Relaxed structures from a DFT study of these cases, among others:
- a bilayer of ZrSSe (S-Zr-Se from the bottom) on HfSe2 in AbC AcB stacking; sites lettered from the bottom, anions in capitals, strained to a common lattice
- a bilayer of ZrSSe (S-Zr-Se from the bottom) on HfSe2 in AbC BaC stacking; sites lettered from the bottom, anions in capitals, strained to a common lattice
- a bilayer of ZrSSe (S-Zr-Se from the bottom) on HfSe2 midway between AbC AcB and AbC BaC stacking; sites lettered from the bottom, anions in capitals, strained to a common lattice
- a bilayer of ZrSSe (S-Zr-Se from the bottom) on HfSe2 in AbC CbA stacking; sites lettered from the bottom, anions in capitals, strained to a common lattice
- a bilayer of ZrSSe (S-Zr-Se from the bottom) on HfSe2 sliding from AbC AcB to AbC BaC stacking; sites lettered from the bottom, anions in capitals, strained to a common lattice
- a bilayer of ZrSSe (S-Zr-Se from the bottom) on HfSe2 with its upper layer shifted 1/6 of the cell's long diagonal from AbC CbA stacking; sites lettered from the bottom, anions in capitals, strained to a common lattice
- a bilayer of ZrSSe (S-Zr-Se from the bottom) on HfSe2 with its upper layer shifted 5/12 of the cell's long diagonal from AbC CbA stacking; sites lettered from the bottom, anions in capitals, strained to a common lattice
- a bilayer of ZrSSe (S-Zr-Se from the bottom) on HfSe2 with its upper layer shifted 7/12 of the cell's long diagonal from AbC CbA stacking; sites lettered from the bottom, anions in capitals, strained to a common lattice

They can include metastable forms, forms that only their symmetry keeps from distorting, and reference structures, such as a clean host or a free molecule. Many lattices were held, and may come from another functional.

A free-standing sheet (1 Hf, 1 S, 3 Se and 1 Zr atoms), relaxed in r2SCAN+rVV10:
6
Lattice="3.2396 -1.8704 0 3.2396 1.8704 0 0 0 24" pbc="T T F"
Se 0 0 7.115
Hf 2.16 0 8.678
Se 4.319 0 10.239
S 4.319 0 13.884
Zr 2.16 0 15.268
Se 0 0 16.884

A free-standing sheet (1 Hf, 1 S, 3 Se and 1 Zr atoms), relaxed in r2SCAN+rVV10 with the layers' lateral shift held:
6
Lattice="3.2396 -1.8704 0 3.2396 1.8704 0 0 0 24" pbc="T T F"
Se 0.001 0 7.226
Hf 2.162 0 8.789
Se 4.316 0 10.35
S 5.403 0 13.773
Zr 3.237 0 15.157
Se 1.079 0 16.773

A free-standing sheet (1 Hf, 1 S, 3 Se and 1 Zr atoms), relaxed in r2SCAN+rVV10:
6
Lattice="3.2396 -1.8704 0 3.2396 1.8704 0 0 0 24" pbc="T T F"
Se 0 0 7.369
Hf 2.16 0 8.932
Se 4.319 0 10.494
S 0 0 13.629
Zr 4.319 0 15.013
Se 2.16 0 16.63

A free-standing sheet (1 Hf, 1 S, 3 Se and 1 Zr atoms), relaxed in r2SCAN+rVV10 with the layers' lateral shift held:
6
Lattice="3.2396 -1.8704 0 3.2396 1.8704 0 0 0 24" pbc="T T F"
Se 6.478 0 7.346
Hf 2.159 0 8.909
Se 4.32 0 10.47
S 0.538 0 13.653
Zr 4.861 0 15.037
Se 2.7 0 16.653

A free-standing sheet (1 Hf, 1 S, 3 Se and 1 Zr atoms), relaxed in r2SCAN+rVV10 with the layers' lateral shift held:
6
Lattice="3.2396 -1.8704 0 3.2396 1.8704 0 0 0 24" pbc="T T F"
Se 0 0 7.33
Hf 2.16 0 8.892
Se 4.319 0 10.453
S 1.08 0 13.669
Zr 5.4 0 15.054
Se 3.239 0 16.67

A free-standing sheet (1 Hf, 1 S, 3 Se and 1 Zr atoms), relaxed in r2SCAN+rVV10 with the layers' lateral shift held:
6
Lattice="3.2396 -1.8704 0 3.2396 1.8704 0 0 0 24" pbc="T T F"
Se 0 0 7.349
Hf 2.161 0 8.911
Se 4.318 0 10.473
S 1.621 0 13.65
Zr 5.939 0 15.034
Se 3.778 0 16.651

A free-standing sheet (1 Hf, 1 S, 3 Se and 1 Zr atoms), relaxed in r2SCAN+rVV10:
6
Lattice="3.2396 -1.8704 0 3.2396 1.8704 0 0 0 24" pbc="T T F"
Se 0 0 7.372
Hf 2.16 0 8.934
Se 4.319 0 10.496
S 2.16 0 13.626
Zr 0 0 15.011
Se 4.319 0 16.628

A free-standing sheet (1 Hf, 1 S, 3 Se and 1 Zr atoms), relaxed in r2SCAN+rVV10 with the layers' lateral shift held:
6
Lattice="3.2396 -1.8704 0 3.2396 1.8704 0 0 0 24" pbc="T T F"
Se 6.478 0 7.227
Hf 2.157 0 8.79
Se 4.323 0 10.351
S 3.236 0 13.771
Zr 1.082 0 15.155
Se 5.401 0 16.772

A free-standing sheet (1 Hf, 1 S, 3 Se and 1 Zr atoms), relaxed in rev-vdW-DF2:
6
Lattice="3.2246 -1.8617 0 3.2246 1.8617 0 0 0 24" pbc="T T F"
Se 0 0 7.131
Hf 2.15 0 8.718
Se 4.299 0 10.304
S 4.299 0 13.834
Zr 2.15 0 15.228
Se 0 0 16.869

A free-standing sheet (1 Hf, 1 S, 3 Se and 1 Zr atoms), relaxed in rev-vdW-DF2 with the layers' lateral shift held:
6
Lattice="3.2246 -1.8617 0 3.2246 1.8617 0 0 0 24" pbc="T T F"
Se 0.001 0 7.234
Hf 2.153 0 8.821
Se 4.296 0 10.407
S 5.378 0 13.731
Zr 3.221 0 15.126
Se 1.075 0 16.766

A free-standing sheet (1 Hf, 1 S, 3 Se and 1 Zr atoms), relaxed in rev-vdW-DF2:
6
Lattice="3.2246 -1.8617 0 3.2246 1.8617 0 0 0 24" pbc="T T F"
Se 0 0 7.368
Hf 2.15 0 8.955
Se 4.299 0 10.542
S 0 0 13.596
Zr 4.299 0 14.992
Se 2.15 0 16.632

A free-standing sheet (1 Hf, 1 S, 3 Se and 1 Zr atoms), relaxed in rev-vdW-DF2 with the layers' lateral shift held:
6
Lattice="3.2246 -1.8617 0 3.2246 1.8617 0 0 0 24" pbc="T T F"
Se 6.448 0 7.344
Hf 2.15 0 8.932
Se 4.3 0 10.519
S 0.536 0 13.619
Zr 4.839 0 15.015
Se 2.687 0 16.655

A free-standing sheet (1 Hf, 1 S, 3 Se and 1 Zr atoms), relaxed in rev-vdW-DF2 with the layers' lateral shift held:
6
Lattice="3.2246 -1.8617 0 3.2246 1.8617 0 0 0 24" pbc="T T F"
Se 0 0 7.328
Hf 2.151 0 8.915
Se 4.299 0 10.503
S 1.074 0 13.635
Zr 5.376 0 15.031
Se 3.223 0 16.672

A free-standing sheet (1 Hf, 1 S, 3 Se and 1 Zr atoms), relaxed in rev-vdW-DF2 with the layers' lateral shift held:
6
Lattice="3.2246 -1.8617 0 3.2246 1.8617 0 0 0 24" pbc="T T F"
Se 0 0 7.348
Hf 2.152 0 8.935
Se 4.297 0 10.522
S 1.613 0 13.615
Zr 5.912 0 15.012
Se 3.76 0 16.653

A free-standing sheet (1 Hf, 1 S, 3 Se and 1 Zr atoms), relaxed in rev-vdW-DF2:
6
Lattice="3.2246 -1.8617 0 3.2246 1.8617 0 0 0 24" pbc="T T F"
Se 0 0 7.37
Hf 2.15 0 8.956
Se 4.299 0 10.545
S 2.15 0 13.593
Zr 0 0 14.99
Se 4.299 0 16.631

A free-standing sheet (1 Hf, 1 S, 3 Se and 1 Zr atoms), relaxed in rev-vdW-DF2 with the layers' lateral shift held:
6
Lattice="3.2246 -1.8617 0 3.2246 1.8617 0 0 0 24" pbc="T T F"
Se 0 0 7.236
Hf 2.146 0 8.823
Se 4.304 0 10.409
S 3.221 0 13.729
Zr 1.077 0 15.124
Se 5.375 0 16.764

A free-standing sheet (1 Hf, 1 S, 3 Se and 1 Zr atoms), relaxed in optB86b-vdW:
6
Lattice="3.2201 -1.8591 0 3.2201 1.8591 0 0 0 24" pbc="T T F"
Se 0 0 7.126
Hf 2.147 0 8.715
Se 4.293 0 10.303
S 4.293 0 13.835
Zr 2.147 0 15.232
Se 0 0 16.874

A free-standing sheet (1 Hf, 1 S, 3 Se and 1 Zr atoms), relaxed in optB86b-vdW with the layers' lateral shift held:
6
Lattice="3.2201 -1.8591 0 3.2201 1.8591 0 0 0 24" pbc="T T F"
Se 0.001 0 7.227
Hf 2.149 0 8.816
Se 4.29 0 10.405
S 5.37 0 13.733
Zr 3.217 0 15.13
Se 1.073 0 16.773

A free-standing sheet (1 Hf, 1 S, 3 Se and 1 Zr atoms), relaxed in optB86b-vdW:
6
Lattice="3.2201 -1.8591 0 3.2201 1.8591 0 0 0 24" pbc="T T F"
Se 0 0 7.36
Hf 2.147 0 8.95
Se 4.293 0 10.539
S 0 0 13.599
Zr 4.293 0 14.997
Se 2.147 0 16.639

A free-standing sheet (1 Hf, 1 S, 3 Se and 1 Zr atoms), relaxed in optB86b-vdW with the layers' lateral shift held:
6
Lattice="3.2201 -1.8591 0 3.2201 1.8591 0 0 0 24" pbc="T T F"
Se 6.439 0 7.337
Hf 2.147 0 8.926
Se 4.294 0 10.515
S 0.535 0 13.622
Zr 4.832 0 15.021
Se 2.683 0 16.663

A free-standing sheet (1 Hf, 1 S, 3 Se and 1 Zr atoms), relaxed in optB86b-vdW with the layers' lateral shift held:
6
Lattice="3.2201 -1.8591 0 3.2201 1.8591 0 0 0 24" pbc="T T F"
Se 0 0 7.32
Hf 2.148 0 8.909
Se 4.292 0 10.498
S 1.073 0 13.639
Zr 5.369 0 15.038
Se 3.219 0 16.68

A free-standing sheet (1 Hf, 1 S, 3 Se and 1 Zr atoms), relaxed in optB86b-vdW with the layers' lateral shift held:
6
Lattice="3.2201 -1.8591 0 3.2201 1.8591 0 0 0 24" pbc="T T F"
Se 0 0 7.34
Hf 2.149 0 8.929
Se 4.291 0 10.518
S 1.611 0 13.619
Zr 5.904 0 15.018
Se 3.755 0 16.66

A free-standing sheet (1 Hf, 1 S, 3 Se and 1 Zr atoms), relaxed in optB86b-vdW:
6
Lattice="3.2201 -1.8591 0 3.2201 1.8591 0 0 0 24" pbc="T T F"
Se 0 0 7.363
Hf 2.147 0 8.951
Se 4.293 0 10.541
S 2.147 0 13.596
Zr 0 0 14.995
Se 4.293 0 16.638

A free-standing sheet (1 Hf, 1 S, 3 Se and 1 Zr atoms), relaxed in optB86b-vdW with the layers' lateral shift held:
6
Lattice="3.2201 -1.8591 0 3.2201 1.8591 0 0 0 24" pbc="T T F"
Se 0 0 7.229
Hf 2.143 0 8.818
Se 4.298 0 10.407
S 3.217 0 13.731
Zr 1.076 0 15.129
Se 5.368 0 16.771

A free-standing sheet (1 Hf, 1 S, 3 Se and 1 Zr atoms), relaxed in LDA:
6
Lattice="3.1747 -1.8329 0 3.1747 1.8329 0 0 0 24" pbc="T T F"
Se 0 0 7.228
Hf 2.116 0 8.799
Se 4.233 0 10.369
S 4.233 0 13.761
Zr 2.116 0 15.147
Se 0 0 16.772

A free-standing sheet (1 Hf, 1 S, 3 Se and 1 Zr atoms), relaxed in LDA with the layers' lateral shift held:
6
Lattice="3.1747 -1.8329 0 3.1747 1.8329 0 0 0 24" pbc="T T F"
Se 0 0 7.326
Hf 2.119 0 8.896
Se 4.231 0 10.467
S 5.293 0 13.663
Zr 3.172 0 15.05
Se 1.059 0 16.674

A free-standing sheet (1 Hf, 1 S, 3 Se and 1 Zr atoms), relaxed in LDA:
6
Lattice="3.1747 -1.8329 0 3.1747 1.8329 0 0 0 24" pbc="T T F"
Se 0 0 7.462
Hf 2.116 0 9.032
Se 4.233 0 10.605
S 0 0 13.526
Zr 4.233 0 14.914
Se 2.116 0 16.538

A free-standing sheet (1 Hf, 1 S, 3 Se and 1 Zr atoms), relaxed in LDA with the layers' lateral shift held:
6
Lattice="3.1747 -1.8329 0 3.1747 1.8329 0 0 0 24" pbc="T T F"
Se 6.349 0 7.439
Hf 2.117 0 9.01
Se 4.233 0 10.582
S 0.528 0 13.549
Zr 4.765 0 14.936
Se 2.644 0 16.561

A free-standing sheet (1 Hf, 1 S, 3 Se and 1 Zr atoms), relaxed in LDA with the layers' lateral shift held:
6
Lattice="3.1747 -1.8329 0 3.1747 1.8329 0 0 0 24" pbc="T T F"
Se 6.349 0 7.422
Hf 2.118 0 8.992
Se 4.232 0 10.565
S 1.058 0 13.565
Zr 5.294 0 14.953
Se 3.173 0 16.578

A free-standing sheet (1 Hf, 1 S, 3 Se and 1 Zr atoms), relaxed in LDA with the layers' lateral shift held:
6
Lattice="3.1747 -1.8329 0 3.1747 1.8329 0 0 0 24" pbc="T T F"
Se -0.001 0 7.442
Hf 2.119 0 9.012
Se 4.231 0 10.585
S 1.588 0 13.545
Zr 5.822 0 14.934
Se 3.702 0 16.559

A free-standing sheet (1 Hf, 1 S, 3 Se and 1 Zr atoms), relaxed in LDA:
6
Lattice="3.1747 -1.8329 0 3.1747 1.8329 0 0 0 24" pbc="T T F"
Se 0 0 7.463
Hf 2.116 0 9.033
Se 4.233 0 10.606
S 2.116 0 13.523
Zr 0 0 14.913
Se 4.233 0 16.538

A free-standing sheet (1 Hf, 1 S, 3 Se and 1 Zr atoms), relaxed in LDA with the layers' lateral shift held:
6
Lattice="3.1747 -1.8329 0 3.1747 1.8329 0 0 0 24" pbc="T T F"
Se 0.001 0 7.33
Hf 2.113 0 8.9
Se 4.236 0 10.472
S 3.173 0 13.658
Zr 1.06 0 15.045
Se 5.291 0 16.67

A free-standing sheet (1 Hf, 1 S, 3 Se and 1 Zr atoms), relaxed in r2SCAN+rVV10 with the layers' lateral shift held:
6
Lattice="3.2396 -1.8704 0 3.2396 1.8704 0 0 0 24" pbc="T T F"
Se 3.239 1.868 7.285
Hf 2.16 -0.002 8.848
Se 4.319 0.004 10.41
S 1.08 0.464 13.713
Zr 5.4 0.469 15.098
Se 3.239 0.47 16.715
